Calculated properties

compound	case	theory	remark	(+1/0) charge transition level above the a-Al₂O₃ VBM [eV]
V_O with added F near the a-Al₂O₃/a-SiO₂ interface	2.1 angstroms inside the Al₂O₃ (amorphous) from interface 1	r2SCAN	one site in one model; a metastable level in HSE06; the glass itself may hold the carrier; the same calculation in HSE06 missed its lab check	4.14